Calculated properties

Fe3Sn in P63/mmc
functional: PBEsol
cell length a: 5.350 Å
lattice constant c: 4.255 Å
experiment: a = 5.46, c = 4.36 Å (D0_19, phase stable 760-900 C)

Janus SnSSe, freestanding sheet, 3 layers
functional: PBE+D3(BJ)
remark: doubtful
ionisation energy: 6.34 eV

YAu4Ag in F-43m, No. 216, palladium dopant on a gold site (Pd(Au)), 1 in 16
functional: PBEsol
cell length a: 7.676 Å
mean distance between the dopant and its 6 nearest neighbours: 2.693 Å
ΔV_atom/V_atom: -0.625 %

MgAuGa in P31m, No. 157, copper dopant on a gold site (Cu(Au)) (next to 6 Ga and 3 Mg), 1 in 9
functional: PBEsol
cell length a: 7.376 Å
lattice constant c: 3.294 Å
mean distance between the dopant and its 9 nearest neighbours: 2.661 Å
ΔV_atom/V_atom: -1.848 %

Pb4SnS2Se3 in C2/m, neutral O interstitial, 30-atom cell, from the pure elements
functional: PW91
remark: doubtful: it includes the strain energy of another functional's geometry
formation enthalpy: -0.24 eV

zinc-blende InP in F-43m
functional: GW (G0W0 from PBE)
calculated bandgap: 0.88 eV
experiment: band gap 1.35 eV (300 K)

AlTaCSi in R3m, No. 160, (11-20)-oriented surface, 9.1 Å film
functional: PBEsol
DOS within ~0.2 eV of E_F: 0.331 states/eV per atom

W2MoCrN4 in P-3m1, No. 164, sulfur dopant on a nitrogen site (S(N)) (next to 3 Cr and 3 W), 1 in 16
functional: PBEsol
remark: doubtful
DOS within ~0.4 eV of E_F: 0.505 states/eV per atom

CdHgPI in Pmm2, No. 25
functional: PBEsol
cell length a: 4.424 Å
b: 4.467 Å
lattice constant c: 6.363 Å

ordered WS1.5Se0.5 in P2/m, No. 10, freestanding sheet, 1 layer
functional: PET-MAD-S 1.6+D3(BJ) (machine-learned potential)
cleavage energy E_cl: 0.46 J m⁻²

HfSnO4 in I41/amd, No. 141
functional: PBE
crystallographic density D_x: 7.490 g cm⁻³
avg. NN distance r_NN: 1.984 Å
cell length a: 6.828 Å
lattice constant c: 6.870 Å
mean nearest-neighbour (NN) distance of tin for a coordination number of 4: 1.956 Å

Co3PdAg5Sn3 in P3m1, No. 156
functional: PBE
remark: doubtful: it includes the strain energy of another functional's geometry
formation energy: 0.18 eV/atom